interstitial hydrogen in low-density amorphous InGaZnO4 (5.24 g/cm³), charge +1, hydroxyl O bonded to Zn at 2.05 Å and In at 2.23 and 2.23 Å, next O at 2.27 Å from H | r²SCAN (remark: a learned potential made the glass; this method's wavenumbers just missed their lab check) | harmonic O-H stretch wavenumber 3624 cm-1 | O-H bond length 0.972 Å | Bader charge of H 0.59 e
hydrogen interstitial defect in amorphous In-Ga-Zn oxide of metal composition In:Ga:Zn = 4:1:1, charge -1, hydroxyl O bonded to Zn at 2.04 Å and In at 2.15 and 2.18 Å, next O at 1.48 Å from H | r²SCAN (remark: a learned potential made the glass; this method's wavenumbers just missed their lab check) | harmonic O-H stretch wavenumber 2597 cm-1 | O-H bond length 1.023 Å | Bader charge of H 0.64 e